Computed values

GaLuRb₂Br₃Cl₃ (P1) / TM (remark: doubtful: it includes the strain energy of another functional's geometry) / excess enthalpy over a mechanical mixture of R3̄ Rb₂LuGaBr₆ and R3̄ Rb₂LuGaCl₆: -3.565 meV atom⁻¹
GaLuRb₂Br₅Cl (P1) / r2SCAN meta-GGA (remark: doubtful: the cell and its end members may not have kept one structure) / excess enthalpy over a mechanical mixture of R3̄ Rb₂LuGaBr₆ and R3̄ Rb₂LuGaCl₆: -3.057 meV atom⁻¹